DFT results

Task: estimate the DFT-PBEsol result for manganese at the silicon position in gamma-Nb5Si3 (1 in every 12 substituted).
Answer: mean density of states in a window of roughly ±0.4 eV centred on EF 0.732 states/eV per atom